CoRu$_3$ [Pmm2, No. 25]
functional: r2SCAN
density of states within about 0.2 eV of the Fermi level: 0.958 states/eV per atom
mean Fermi velocity: 3.975 10⁵ m/s
spin polarisation near the Fermi level: -1.43 %
largest spin moment on one atom: 1.394 μB